Computed values

Q: What does DFT-r2SCAN give for oxygen grain boundary diffusion in fcc rhodium at the Σ9 (221)[1-10] symmetric tilt GB (remark: this method missed its lab check)?
A: The segregation energy from its most stable site in bulk Rh (negative if bound) is -0.98 eV.

Task: estimate the DFT-r2SCAN result for O diffusion along the coincidence interface of Rh(111) with Ta-terminated WC-type TaN(0001) (16:13 heterointerface supercell, azimuthal angle 13.9°, misfit strain of 1.5% and 1.5% accommodated in TaN) (remark: this method missed its lab check; an idealized interface).
Answer: segregation energy from its most stable site in bulk Rh (negative if bound) -3.69 eV

Task: estimate the DFT-r2SCAN result for H migration along the Ti-terminated Rh(111)/TiN(111) coincidence interface (16:13 heterointerface supercell, azimuthal angle 13.9°, misfit strain of -0.4% and -0.4% accommodated in TiN) (remark: this method missed its lab check; an idealized interface).
Answer: segregation energy from its most stable site in bulk Rh (negative if bound) -0.32 eV

Task: estimate the DFT-PBEsol result for C diffusion along the coincidence interface of Rh(111) with O-terminated α-quartz SiO2(0001) (matched at 13:4 surface cells, rotated by 13.9°, SiO2 strained by -1.5% and -1.5%) (remark: the same calculation in r2SCAN missed its lab check; an idealized interface).
Answer: segregation energy from its most stable site in bulk Rh (negative if bound) -0.73 eV

Task: estimate the r2SCAN+rVV10 result for O diffusion along the coincidence interface of Rh(111) with two sheets of graphene (matched at 13:16 surface cells, rotated by 13.9°, graphene strained by -1.6% and -1.6%) (remark: the same calculation in r2SCAN missed its lab check; an idealized interface).
Answer: segregation energy from its most stable site in bulk Rh (negative if bound) -3.02 eV